Computed values

CaScPd2Al4 [Amm2] by r2SCAN => plasma frequency 4.25 eV, rms Fermi velocity 5.03 ×10⁵ m/s, resistivity times mean free path 14.6 ×10⁻¹⁶ Ω m², lowest plasma frequency 3.89 eV, highest plasma frequency 4.73 eV, resistivity times mean free path along best axis 12.6 ×10⁻¹⁶ Ω m²
Co3B [Pnma] by r2SCAN => plasma frequency 3.03 eV, rms Fermi velocity 2.07 ×10⁵ m/s, resistivity times mean free path 14.7 ×10⁻¹⁶ Ω m², lowest plasma frequency 2.89 eV, highest plasma frequency 3.12 eV, resistivity times mean free path along best axis 13.4 ×10⁻¹⁶ Ω m²
Y2Cd3Pb3 [Pmmm] by r2SCAN => plasma frequency 5.28 eV, rms Fermi velocity 8.03 ×10⁵ m/s, resistivity times mean free path 15.3 ×10⁻¹⁶ Ω m², lowest plasma frequency 5.20 eV, highest plasma frequency 5.35 eV, resistivity times mean free path along best axis 15.2 ×10⁻¹⁶ Ω m²
ZrTaMnFe [F-43m] by r2SCAN => plasma frequency 2.64 eV, rms Fermi velocity 3.36 ×10⁵ m/s, resistivity times mean free path 26.0 ×10⁻¹⁶ Ω m²
CuNiCo4S8 [F-43m] by r2SCAN => plasma frequency 1.76 eV, rms Fermi velocity 2.08 ×10⁵ m/s, resistivity times mean free path 36.1 ×10⁻¹⁶ Ω m²
TbFe6Sn6 [Cmcm] by r2SCAN => plasma frequency 1.82 eV, rms Fermi velocity 2.47 ×10⁵ m/s, resistivity times mean free path 39.4 ×10⁻¹⁶ Ω m², lowest plasma frequency 1.71 eV, highest plasma frequency 1.90 eV, resistivity times mean free path along best axis 38.2 ×10⁻¹⁶ Ω m²
SrCu2Ag3 [P6/mmm] by r2SCAN => plasma frequency 6.27 eV, rms Fermi velocity 8.66 ×10⁵ m/s, resistivity times mean free path 11.8 ×10⁻¹⁶ Ω m², lowest plasma frequency 5.40 eV, highest plasma frequency 7.72 eV, resistivity times mean free path along best axis 8.16 ×10⁻¹⁶ Ω m²
ScZrRuAl [P4mm] by r2SCAN => plasma frequency 1.72 eV, rms Fermi velocity 2.80 ×10⁵ m/s, resistivity times mean free path 51.2 ×10⁻¹⁶ Ω m², lowest plasma frequency 1.68 eV, highest plasma frequency 1.81 eV, resistivity times mean free path along best axis 46.5 ×10⁻¹⁶ Ω m²